Simulation summary

crystal	system	method	remark	result
a-In-Zn-O (cation ratio In:Zn = 5:1)	O atom (bonded to 4 In; 3.35 Å from the defect) at an O vacancy (charge +2; the missing O was bonded to 3 In; nearest metals In at 2.5 Å, In at 2.6 Å, In at 2.6 Å, In at 3.4 Å and In at 3.4 Å)	r²SCAN	such values missed their lab check; a learned potential made the glass	¹⁷O C_Q -2.82 MHz; EFG tensor asymmetry 0.25
a-In–Ga–Zn–O with cation ratio In:Ga:Zn = 3:1:1	O atom (bonded to 3 In and 1 Ga; 3.40 Å from the defect) at interstitial H (charge -1; as a hydroxyl; nearest metals Ga at 2.5 Å, In at 2.7 Å, Ga at 2.7 Å, In at 2.9 Å and Ga at 3.1 Å)	r²SCAN	such values missed their lab check; a learned potential made the glass; it may ionize in a larger cell; metals trap two of the electrons, and in HSE06 such forms are almost never as stable as charge +1; includes a lasting rearrangement of the glass	¹⁷O C_Q 2.11 MHz; EFG tensor asymmetry 0.49
a-Ga-Zn-O (cation ratio Ga:Zn = 1:1)	O atom (bonded to 2 Ga and 1 Zn; 3.38 Å from the defect) at interstitial H (charge -1; as H on metal; nearest metals Zn at 1.6 Å, Zn at 1.8 Å, Ga at 2.9 Å, Zn at 3.2 Å and Zn at 3.3 Å)	HSE06 on r²SCAN geometries	such values missed their lab check; a learned potential made the glass; usually not the lowest form at this charge	¹⁷O C_Q 5.85 MHz
a-In-Ga-O (cation ratio In:Ga = 1:1)	O atom (bonded to 2 In and 1 Ga; 3.61 Å from the defect) at interstitial H (charge +1; as a hydroxyl; nearest metals Ga at 2.4 Å, Ga at 2.4 Å, In at 2.8 Å, In at 2.9 Å and Ga at 3.0 Å)	LAK on r²SCAN geometries	such values missed their lab check; a learned potential made the glass; includes a lasting rearrangement of the glass	¹⁷O C_Q 5.92 MHz
amorphous In-Ga oxide (In:Ga = 2:1)	O atom (bonded to 3 In and 1 Ga at 1.92 to 2.39 Å), defect-free, quenched sample 5	LAK on r²SCAN geometries	such values missed their lab check; a learned potential made the glass	¹⁷O C_Q 2.44 MHz
a-Ga-Zn-O (cation ratio Ga:Zn = 5:1)	O atom (bonded to 2 Ga and 1 Zn; 3.16 Å from the defect) at an O vacancy holding one H (charge -1; as H on metal; the missing O was bonded to 3 Ga; nearest metals Ga at 1.6 Å, Ga at 1.7 Å, Ga at 2.1 Å, Ga at 3.2 Å and Ga at 3.6 Å)	LAK on r²SCAN geometries	such values missed their lab check; a learned potential made the glass; metals trap two of the electrons	¹⁷O C_Q 4.17 MHz
a-Ga-Zn-O (cation ratio Ga:Zn = 2:1)	O atom (bonded to 2 Ga and 2 Zn at 1.88 to 2.26 Å), pristine, quenched model 6	r²SCAN with semicore states	such values missed their lab check; a learned potential made the glass	¹⁷O C_Q 2.44 MHz
a-Ga-Zn-O (cation ratio Ga:Zn = 1:2)	O atom (bonded to 1 Ga and 3 Zn; 3.34 Å from the defect) at interstitial H (charge +1; as a hydroxyl; nearest metals Zn at 2.5 Å, Ga at 2.5 Å, Zn at 2.6 Å, Zn at 2.9 Å and Zn at 3.1 Å)	HSE06 on r²SCAN geometries	such values missed their lab check; a learned potential made the glass	¹⁷O C_Q -2.82 MHz
amorphous In-Ga-Zn oxide (In:Ga:Zn = 4:1:1)	O atom (bonded to 1 In and 2 Ga; 3.22 Å from the defect) at an O vacancy (charge +2; the missing O was bonded to 2 In and 1 Ga; nearest metals In at 2.3 Å, Ga at 2.6 Å, In at 2.8 Å, Zn at 3.0 Å and In at 3.8 Å)	LAK on r²SCAN geometries	such values missed their lab check; a learned potential made the glass; the sign means little, as η is near 1	¹⁷O C_Q 4.72 MHz
a-In–Ga–Zn–O with cation ratio In:Ga:Zn = 1:3:6	O atom (bonded to 1 In, 1 Ga and 2 Zn; 3.78 Å from the defect) at interstitial H (charge -1; as a hydroxyl; nearest metals Zn at 2.6 Å, Zn at 2.6 Å, Zn at 2.6 Å, Ga at 2.6 Å and Zn at 2.8 Å)	r²SCAN	such values missed their lab check; a learned potential made the glass; it may ionize in a larger cell; metals trap two of the electrons, and in HSE06 such forms are almost never as stable as charge +1; includes a lasting rearrangement of the glass	¹⁷O C_Q 1.84 MHz; EFG tensor asymmetry 0.43
amorphous In-Ga oxide (In:Ga = 1:5)	O atom (bonded to 3 Ga at 1.86 to 1.88 Å) (the 2nd highest in coupling of 3 such), defect-free, quenched sample 4	r²SCAN with semicore states	such values missed their lab check; a learned potential made the glass	¹⁷O C_Q 6.23 MHz
a-In-Ga-O (cation ratio In:Ga = 1:2)	O atom (bonded to 4 Ga; 3.45 Å from the defect) at interstitial H (charge +1; as a hydroxyl; nearest metals Ga at 2.5 Å, In at 2.6 Å, Ga at 2.6 Å, In at 2.7 Å and In at 2.9 Å)	r²SCAN	such values missed their lab check; a learned potential made the glass	¹⁷O C_Q -3.21 MHz; EFG tensor asymmetry 0.63